Computed values

PBE gives Nb$_2$FeB$_2$ [P4/mbm] an energy of formation of -0.64 eV per atom.